| Compound | System | Method | Lowest Wiberg bond order from Fe to ammonia | Highest Wiberg bond order from Fe to ammonia | WBI(Fe–OH₂) |
|---|---|---|---|---|---|
| [Fe(NH3)3(H2O)3]2+ (solvent: water) | OC-6 geometry, quintet | ωB97M-V/SMD//B3LYP-D4 with no outer waters | 0.20 | 0.21 | 0.13 |